We ran HSE on YZnSn (#194) ((0001) plane strained biaxially by -0.5%) and found that its calculated VBM–CBM gap is 0.00 eV.
We ran r2SCAN+rVV10 on carbon diselenide (CSe2) (#205) (at 2 gigapascals) and found that its calculated VBM–CBM gap is 2.24 eV.